Formula & Space group & System & Functional & Remark & W$_{sep}$(with Cr) − W$_{sep}$(pure) per Cr atom for rigid cleavage [eV] & Rigid-block cohesive strength estimated at the separation of maximum traction in PBEsol [GPa] & Estimated change in peak cohesive stress (σ$_{max}$ − σ$_{max}$,pure)/σ$_{max}$,pure at the PBEsol peak-traction opening [%] \\
\hline
Co & No. 194 & cleavage fracture on a (0001) plane decorated with Cr_Co substitutional defects, 4.78 Cr per nm² or 1 per 4 primitive cells of the plane, neutral cell, cut between atomic planes 1.98 Å apart & r2SCAN+rVV10 on rescaled PBEsol geometries & not checked against measurements & -0.16 & 34.5 & -6.3 \\